Calculated properties

PET-OMat-S (machine-learned potential) gives ordered Cd$_{0.2}$Hg$_{0.8}$Se (I$\bar{4}$m2) a formation energy of -0.28 eV per atom.